At the r²SCAN level, a F interstitial defect in tantalum hemicarbide (Ta2C) (P-3m1) (most stable site, F next to 4 Ta) shows a Bader charge on F of -0.85 e and a volume of the F atom's Bader basin of 7.6 Å^3.
At the r2SCAN on r2SCAN+rVV10 geometries level, an F atom (in FN; bonded to N) of reacted NF3 (split into FN (on O) and 2 × F (on Zn)) on wurtzite (B4) ZnO with a bare (10-10) surface (coverage 0.75 per nm²) (remark: other products may be lower; less sure, as electrons probably drifted into a level that the hole pulls down) shows a F Bader charge (core-hole state, incl. hole charge) of 0.15 e and an increase in the adsorbate's Bader electron population with the core hole (an overestimate of the charge transfer) of 0.53.
At the r2SCAN on r2SCAN+rVV10 geometries level, an F atom (in F5Mo; bonded to Mo; F-Mo 1.87 Å) of reacted MoF6 (split into F5Mo (on O) and F (on Hf)) on aminated monoclinic HfO2(001) (bridging NH2: 3.8 nm⁻², bridging OH: 3.8 nm⁻²) (coverage 0.95 per nm²) (remark: the surface is metastable, as it has a lower form; other products may be lower; less sure, as electrons probably drifted into a level that the hole pulls down) shows a F Bader charge (core-hole state, incl. hole charge) of 0.05 e and an increase in the adsorbate's Bader electron population with the core hole (an overestimate of the charge transfer) of 0.39.
According to r2SCAN on r2SCAN+rVV10 geometries, an F atom (in FS; bonded to S) of reacted SF4 (split into FS (on Ti) and 3 × F (on Ti)) on bare TiN(100) (coverage 0.86 per nm²) (remark: other products may be lower) has a net Bader charge of the fluorine atom in the ground state of -0.66 e, a F Bader charge (core-hole state, incl. hole charge) of 0.00 e and an increase in the adsorbate's Bader electron population with the core hole (an overestimate of the charge transfer) of 0.75.